TiTa3BeB [Aem2] / r2SCAN meta-GGA / heat of formation: -0.4 eV per atom
Li3Fe3Te2O12 [P1, #1] / r2SCAN meta-GGA / heat of formation: -1.6 eV per atom
BaCdSb2 [I4/mmm, #139], nonmagnetic calculation / r2SCAN meta-GGA / heat of formation: -0.8 eV per atom
YInTe2 [R-3m] / r²SCAN+rVV10 / heat of formation: -1.1 eV per atom
ThV2O7 [R-3m] / r²SCAN+U / heat of formation: -2.9 eV per atom
Na2CuO2 [Immm, #71] / r2SCAN meta-GGA / heat of formation: -1.1 eV per atom
Ba18Dy7Ga5O36 [P-3, #147] / HSE06 hybrid DFT / heat of formation: -2.8 eV per atom
PrCuO2 [R-3m] / r2SCAN meta-GGA / heat of formation: -2.4 eV per atom